OH-terminated amorphous SiO2 (4.1 OH nm⁻²), reaction Ru(tmm)(CO)3 → Ru(tmm)(CO)2* + CO (Ru(tmm)(CO)3 = tricarbonyl(trimethylenemethane)ruthenium) at a full inhibitor layer of trimethoxy(phenyl)silane (bound by SiPh(OMe)3 + H* → SiC8H11O2* + CH4O; 2.1 per nm²), less one molecule per cell,, 1.45 nm² cell by HSE06-D3(BJ)//r2SCAN+rVV10 (remark: not checked against measurements; one patch of a glass that a learned potential made; the reference layer relaxed to a lower form; the slab has a lower form) => reaction energy (from the separated reactants to the adsorbed products) 0.55 eV, reaction energy (from the separated reactants to the separated products) 0.68 eV
splitting of CH3OH* into co-products CH3* and OH* on the (211) face of iridium by rev-vdW-DF2 (remark: not checked against measurements) => reaction energy (each species adsorbed separately) -1.19 eV